a Si vacancy near the interface of SiO2 on the polar faces of 4H-SiC (model 4), 1.3 Å into the 4H-SiC from interface 2, the C face, (000-1), of 4H-SiC against SiO2, at a site bonded to 4 C by TASK (remark: one site in one model; one charge is only metastable; the defect moves or rebonds away from this site; the same calculation in HSE06 missed its lab check) => trap energy ET − EV for the -1/-2 transition, with EV of 4H-SiC 3.27 eV, trap energy ET − EV for the -2/-3 transition, with EV of 4H-SiC 3.52 eV